a test of r²SCAN+U's magnetic order (no splitting calculated) predicts that Ni2PtO4 (nickel platinum oxide) (P222_1) (remark: not an altermagnet) has an average altermagnetic spin splitting (HSE06) of 0.000 eV.

r²SCAN gives MoZn3 intermetallic (Pm-3m) a magnetic moment of 0.00 Bohr magnetons per atom.

r²SCAN gives Co2Pd3Zn4 intermetallic (P-3m1) an average volume per atom of 13.3 Å³/atom.

r²SCAN+rVV10 gives IrTaO5 (iridium tantalum oxide) (P2/c) an average volume per atom of 11.1 Å³/atom.